DFT results

[HSE06//r2SCAN+rVV10] initially bare a-InGaZnO4 with 6.0 HCl adsorbed per nm², removal of one surface atom as H2O(g), 1.16 nm² supercell (remark: not checked against measurements; a rebuilt layer, which a real surface needn't reach; an upper bound; one patch of a glass that a learned potential made): lowest removal energy found among the sites, with any ligands supplied by the surface = 0.76 eV
[RPBE//rev-vdW-DF2] reaction Ru(chd)(CO)3* → Ru(CO)3* + chd* on Ru(0001) precovered with 3.8 NH per nm², 1.59 nm² cell, chd: 1,3-cyclohexadiene (remark: the barrier may be too high, as the path starts above the reactants' lowest state; only an estimate, as no saddle converged): energy barrier for the surface reaction from the adsorbed initial state = 1.78 eV, apparent activation barrier, referenced to the gas-phase reactant = 1.23 eV
[PBEsol] molybdenum (Mo) (space group Im-3m), Ag substituting for Mo at a ⟨100⟩ edge dislocation, b = ⟨100⟩, ξ ∥ ⟨011⟩, (011) glide plane, defect repeated periodically every 8.9 Å along the line: Ag nearest-neighbour distance at the dislocation core = 2.64 angstrom, Löwdin atomic charge of Ag at the dislocation core = 0.48 e, distance of the lowest-energy site from the dislocation core centre = 1.4 angstrom, excess Voronoi volume of its most stable site in the clean dislocation core = 23.7 %
[r2SCAN] a-Ga2O3, Ga atom (bonded to 4 O; 4.00 Å from the defect) at an O vacancy (charge 0; the missing O was bonded to 3 Ga; nearest metals Ga at 1.2 Å, Ga at 1.9 Å, Ga at 2.5 Å, Ga at 3.3 Å and Ga at 3.4 Å) (remark: such values missed their lab check; a learned potential made the glass; includes a lasting rearrangement of the glass): C_Q(⁷¹Ga) = -19.3 MHz, quadrupolar asymmetry = 0.13
[r2SCAN+rVV10//rev-vdW-DF2] the reaction N(CH3)2* → CH3NCH2* + H* on Rh(111) (remark: the same calculation in rev-vdW-DF2 missed its lab check; the slab's lower magnetic state isn't used): energy barrier for the surface reaction from the adsorbed initial state = 0.46 eV
[r2SCAN+rVV10] amorphous SiO2 with 4.1 OH per nm², tricarbonyl(trimethylenemethane)ruthenium adsorbed on a full inhibitor layer of tris(dimethylamino)(methyl)silane (bound by SiMe(NMe2)3 + H* → SiC5H15N2* + C2H7N; 1.4 per nm²), 1.45 nm² cell (remark: not checked against measurements; one patch of a glass that a learned potential made; the slab has a lower form): energy of molecular adsorption, with negative values meaning bound = -0.64 eV
[r2SCAN] monoclinic HfO2 (space group P21/c), interstitial Li, net spin 0 μB at charge +1 and 1 μB at charge 0 (remark: one charge is never the lowest (negative U); such values missed their lab check): structural relaxation energy of the q = +1 state from the atomic positions of the q = 0 state = 0.83 eV, HR factor, q = +1, starting at the q = 0 geometry = 20, effective phonon energy ħΩ in charge state +1, along the +1/0 configuration coordinate = 33 meV, effective phonon energy ħΩ in charge state 0, along the +1/0 configuration coordinate = 24 meV
[PBEsol on r2SCAN+rVV10 geometries] free-standing α-Al2O3(0001) thin film (corundum, R-3c, 8 cation layers), 2 adsorbed H2O per face per 20 Å² surface unit cell, indices based on a 4.8 × 4.8 × 13.0 Å unit cell (remark: the same calculation in r2SCAN+rVV10 missed its lab check): surface energy γ (mean of both faces, relative to the crystal and free H2O at 0 K) = -0.35 J m-2, energy of adsorption on the initially bare film, per H2O (negative when energetically favoured) = -1.345 eV